| Compound | Space group | System | Functional | Calculated direct band gap [eV] |
|---|---|---|---|---|
| triclinic SbAlTe₃ | P1̄ | - | HSE | 0.298 |
| KNa₂VSe₄ | - | (100) slab, approximately 11 Å thick, indexed in the ordered unit cell, with S on the outermost Se sites | MS1 | 1.499 |